Simulation summary

hexagonal Sn2AlPd6 [P-62m, No. 189] by r²SCAN => Pd 4d electron count per atom (filled states) 9.4, centre of gravity of the occupied Pd 4d states with respect to the Fermi energy -3.00 eV, Al 3p electron count per atom (filled states) 2.0, centre of gravity of the occupied Al 3p states with respect to the Fermi energy -3.77 eV, Sn 5s electron count per atom (filled states) 1.3, centre of gravity of the occupied Sn 5s states with respect to the Fermi energy -8.02 eV